Computed values

amorphous oxide of In and Zn in the atomic ratio 2:1, In atom (bonded to 5 O; 3.97 Å from the defect) at two interstitial H from a split H2 (charge 0; as one H on metal and a hydroxyl; the metals nearest to either H are Zn at 1.8 Å, In at 2.0 Å, Zn at 2.5 Å, In at 2.6 Å and In at 2.6 Å)
functional: LAK on r2SCAN geometries
remark: such values missed their lab check, which had only other elements; a learned potential made the glass
quadrupole coupling C_Q of ¹¹⁵In: -95 MHz

amorphous oxide of In and Ga in the atomic ratio 2:1, In atom (bonded to 5 O; to 6 O without the defect; 2.40 Å from the defect) at an O vacancy (charge 0; the missing O was bonded to 2 In and 1 Ga; nearest metals Ga at 1.7 Å, In at 1.9 Å, In at 2.4 Å, In at 3.0 Å and Ga at 3.1 Å)
functional: LAK on r2SCAN geometries
remark: such values missed their lab check, which had only other elements; a learned potential made the glass
quadrupole coupling C_Q of ¹¹⁵In: -183 MHz

amorphous oxide of In and Zn in the atomic ratio 5:1, In atom (bonded to 5 O at 2.07 to 2.28 Å), quenched sample no. 7, free of defects
functional: LAK on r2SCAN geometries
remark: such values missed their lab check, which had only other elements; a learned potential made the glass
quadrupole coupling C_Q of ¹¹⁵In: -264 MHz

amorphous InGaZnO_x (In/Ga/Zn molar ratio 2/1/1), In atom (with a share of the trapped electrons; neighbours O at 2.12, 2.16, 2.29 and 2.34 Å; nearest metal In at 3.02 Å; 2.07 Å from the defect) at an O vacancy holding one H (charge -1; as H on metal; the missing O was bonded to 2 In and 1 Ga; nearest metals In at 2.0 Å, In at 2.1 Å, Ga at 2.1 Å, Zn at 2.7 Å and Zn at 3.2 Å)
functional: DFT-r2SCAN
remark: such values missed their lab check, which had only other elements; a learned potential made the glass; it may ionize in a larger cell; metals trap two of the electrons, and in HSE06 such forms are almost never as stable as charge +1
quadrupole coupling C_Q of ¹¹⁵In: 245 MHz
field-gradient asymmetry η: 0.41

amorphous In-Ga-Zn oxide (In:Ga:Zn = 3:2:1), In atom (neighbours O at 2.04, 2.10, 2.10, 2.12, 2.37 and 2.50 Å; nearest metal Zn at 3.05 Å; 2.33 Å from the defect) at interstitial H (charge +1; as a hydroxyl; nearest metals In at 2.3 Å, In at 2.5 Å, In at 2.6 Å, Zn at 2.7 Å and In at 2.8 Å)
functional: LAK on r2SCAN geometries
remark: such values missed their lab check, which had only other elements; a learned potential made the glass
quadrupole coupling C_Q of ¹¹⁵In: -229 MHz
field-gradient asymmetry η: 0.89

amorphous InGaZnO_x (In/Ga/Zn molar ratio 4/2/3), In atom (bonded to 5 O; 2.58 Å from the defect) at an O vacancy with one H 2.2 Å away (charge -1; as H on metal; the missing O was bonded to 1 In, 1 Ga and 2 Zn; the metals nearest to the vacant site are Zn at 1.4 Å, Ga at 1.5 Å, Zn at 2.0 Å, In at 2.4 Å and Zn at 3.4 Å)
functional: HSE06 on r2SCAN geometries
remark: such values missed their lab check, which had only other elements; a learned potential made the glass; it may ionize in a larger cell; metals trap two of the electrons, and in HSE06 such forms are almost never as stable as charge +1
quadrupole coupling C_Q of ¹¹⁵In: -166 MHz

amorphous InGaZnO_x (In/Ga/Zn molar ratio 2/1/3), In atom (bonded to 6 O at 2.05 to 2.48 Å), quenched sample no. 7, free of defects
functional: LAK on r2SCAN geometries
remark: such values missed their lab check, which had only other elements; a learned potential made the glass
quadrupole coupling C_Q of ¹¹⁵In: -351 MHz

amorphous oxide of In and Zn in the atomic ratio 1:5, In atom (bonded to 6 O at 2.12 to 2.44 Å), quenched sample no. 5, free of defects
functional: LAK on r2SCAN geometries
remark: such values missed their lab check, which had only other elements; a learned potential made the glass
quadrupole coupling C_Q of ¹¹⁵In: -152 MHz